Simulation summary

Within HSE06 (relaxed in HSE06), interstitial F in a-InGaZnO$_{4}$ cooled at a rate of 270 K ps⁻¹ (remark: a learned potential made the glass; not checked against measurements; a lower hop is often missed; one hop doesn't show how mobile it is) is found to have a σ(E$_{m}$,min) over sites, F single hop, q = -1 of 0.54 eV.